{"formula": "Ag6BiPO8", "sg": "R3", "xc": "revTPSS", "calculated band gap [eV]": 0.00}
{"formula": "rhombohedral GaYSc5N7", "sg": "#160", "xc": "r2SCAN", "hole mass (harmonic mean over directions) [m_e]": 0.584}
{"formula": "monoclinic NaSbO2", "sg": "#15", "xc": "PBEsol", "lowest optical phonon at the zone centre (negative if imaginary) [cm⁻¹]": 68.49}
{"formula": "CaH2Se2", "sg": "P-3m1", "case": "on the lattice of CaH2S2", "xc": "rVV10", "bulk modulus [GPa]": 38}